DFT results

crystal & symmetry & system & measured & functional & remark & result \\
\hline
monoclinic S$_{8}$Sn$_{2}$TaZr & P2/m, no. 10 & on the lattice of ZrTaSn2Se8 & - & r2SCAN+D3(BJ) & - & mean NN distance 2.542 Å; mean S-site bond distance (CN = 3) 2.596 Å \\
ZrTa5B6 & C2/m & -1% biaxial strain in the (001) plane & - & SG4 & - & average volume per atom 12.0 Å3/atom \\
orthorhombic Al$_{4}$AsN$_{2}$Sb & Pmm2, no. 25 & -2% biaxial strain in the (100) plane & - & hybrid DFT (HSE06) & - & theoretical energy band gap 0.00 eV \\
monoclinic C & C2/m, no. 12 & -0.5% uniaxial strain along [100] & C (diamond, Fd-3m): hole mass 1.1 m_e (single crystal, 1e+16 carriers per cm³, 300 K, type IIb, p-type, optical) & DFT (PBEsol) & - & harmonic mean of the directional hole effective masses 0.524 m0; total energy per atom referenced to zero strain 0.580 meV per atom; σ (uniaxial, tension positive) -5.806 GPa \\
tetragonal AgHgLa$_{4}$Ni$_{8}$Sb$_{6}$ & I$\bar{4}$2m, no. 121 & - & - & DFT (PBEsol) & - & average volume per atom 19.4 Å3/atom \\
monoclinic BiBrSe & P2$_{1}$/m, no. 11 & - & BiBrSe (Pnma): optical gap 1.5 eV (light polarised E parallel to c) & DD-RSH-CAM & - & theoretical energy band gap 2.01 eV \\
orthorhombic AgGe$_{2}$P$_{3}$ & Imm2, no. 44 & - & - & DFT (PBEsol) & - & Θ$_{D}$ (elastic) 338.5 K \\
hexagonal N$_{2}$Sc$_{3}$Sn & P6$_{3}$/mmc, no. 194 & at 6 GPa & - & DFT (PBEsol) & - & near-Fermi-level density of states (DOS, window half-width ≈ 0.4 eV) 0.236 states/eV per atom \\
tetragonal AlAuTa$_{2}$ & I4/mmm, no. 139 & - & - & DFT (r2SCAN) & - & bulk modulus K 191 GPa \\
orthorhombic CP$_{4}$Si$_{2}$ & Aea2, no. 41 & - & - & hybrid DFT (HSE06) & - & theoretical energy band gap 0.51 eV \\
VWS4 & C2/m & - & - & DFT-LDA & doubtful: it includes the strain energy of another functional's geometry & ΔH$_{f}$ -1.18 eV/atom \\
orthorhombic Al$_{6}$Pt$_{5}$ & Immm, no. 71 & - & - & PBEsol+SOC & doubtful: the average over energy may be far from the value at the Fermi level itself, and can even change the other way & near-Fermi-level density of states (DOS, window half-width ≈ 0.4 eV) 0.315 states/eV per atom \\
HfSi & Fm-3m & - & - & MACE-MPA-0 (machine-learned potential) & - & Θ$_{D}$ (elastic) 293.1 K \\
cubic Ge$_{5}$N$_{8}$Sn & F$\bar{4}$3m, no. 216 & on the lattice of SnSi5N8 & - & hybrid DFT (HSE06) & - & C$_{44}$ 251.8 GPa; VRH Poisson's ratio 0.325; v$_{L}$ (polycrystal) 9.293 km/s; aggregate shear-wave velocity V$_{S}$ 4.734 km/s; Θ$_{D}$ (elastic) 760.3 K \\
NbRu7 & Fm-3m & - & - & GFN1-xTB (tight binding) & - & bulk modulus K 213 GPa \\
orthorhombic CuGa$_{4}$MnSc$_{2}$ & Amm2, no. 38 & - & - & PBEsol+DMFT & - & theoretical energy band gap 0.00 eV \\
cubic Ag$_{3}$PTe$_{4}$ & P$\bar{4}$3m, no. 215 & - & - & SCAN & - & near-Fermi-level density of states (DOS, window half-width ≈ 0.2 eV) 0.444 states/eV per atom \\
V5RuGe2 & P-4m2 & - & - & hybrid DFT (HSE06) & - & near-Fermi-level density of states (DOS, window half-width ≈ 0.2 eV) 0.384 states/eV per atom; G$_{Hill}$ 121.9 GPa; E$_{VRH}$ 310.6 GPa; C$_{11}$ 409.8 GPa; C$_{12}$ 146.9 GPa; C$_{13}$ 119.8 GPa \\
cubic NNi$_{8}$ & Fm$\bar{3}$m, no. 225 & spins alternating (111) planes & - & TASK & - & theoretical energy band gap 0.00 eV \\
tetragonal BiMgTa & P4/nmm, no. 129 & on the lattice of MgHfBi & - & hybrid DFT (HSE06) & - & theoretical energy band gap 0.00 eV \\
rhombohedral I$_{6}$K$_{2}$Te & R$\bar{3}$, no. 148 & - & - & r2SCAN+D3(BJ) & - & ΔH$_{f}$ -1.10 eV/atom \\
Sr2Sb3AsP2 & P1 & - & - & PET-OMat-S (machine-learned potential) & - & bulk modulus K 35 GPa \\
α-B$_{2}$Mo & P6/mmm, no. 191 & -0.5% uniaxial strain along [1-100] & - & DFT-LDA & - & near-Fermi-level density of states (DOS, window half-width ≈ 0.2 eV) 0.470 states/eV per atom; Fermi velocity averaged over the Fermi surface 6.697 10⁵ m/s; total energy per atom referenced to zero strain 0.334 meV per atom; σ (uniaxial, tension positive) -2.552 GPa \\
BaAu2AlGa & Pmm2 & +3.6% shear strain between [010] and [001] & - & DFT (r2SCAN) & - & near-Fermi-level density of states (DOS, window half-width ≈ 0.2 eV) 0.551 states/eV per atom; total energy per atom referenced to zero strain 2.495 meV per atom; shear stress 0.967 GPa \\
La2PdPtGa4Al8 & I4/mmm & - & - & AM05 & doubtful: it includes the strain energy of another functional's geometry & ΔH$_{f}$ -0.65 eV/atom \\
trigonal HfPt$_{2}$S$_{2}$Se$_{4}$ & P3m1, no. 156 & -2.4% biaxial strain in the (0001) plane, other dimensions held & - & sX-LDA & - & theoretical lowest direct bandgap 1.216 eV \\
tetragonal Bi$_{2}$CdLi$_{2}$Mg & P$\bar{4}$m2, no. 115 & - & - & hybrid DFT (HSE06) & - & theoretical lowest direct bandgap 0.321 eV; harmonic mean of the directional hole effective masses 0.058 m0 \\
orthorhombic Al$_{6}$CoRh$_{5}$ & Cmmm, no. 65 & - & - & DFT (r2SCAN) & - & bulk modulus K 211 GPa \\
trigonal Ag$_{3}$Cu$_{4}$Sn$_{3}$ & P3m1, no. 156 & -1.5% biaxial strain in the (0001) plane & - & DFT (PBEsol) & - & near-Fermi-level density of states (DOS, window half-width ≈ 0.2 eV) 0.363 states/eV per atom; total energy per atom referenced to zero strain 2.704 meV per atom; ⟨σ$_{∥}$⟩ (tension positive) -1.556 GPa \\
MnFe6Ge & P-6m2 & +2.4% uniaxial strain along [11-20] & - & DFT (PBEsol) & doubtful: the cells may differ in a second way, such as a distortion that only some of them made, so their differences needn't come from the stated change & near-Fermi-level density of states (DOS, window half-width ≈ 0.2 eV) 1.066 states/eV per atom \\
tetragonal FeGa$_{3}$ & P4$_{2}$/mnm, no. 136 & +4.5% shear strain between [100] and [001] & - & PET-OMat-S (machine-learned potential) & - & total energy per atom referenced to zero strain 8.205 meV per atom; shear stress 3.626 GPa \\
Pt4S5Te3 & Pm & - & - & MS-PBEl & doubtful: it includes the strain energy of another functional's geometry & ΔH$_{f}$ -0.28 eV/atom \\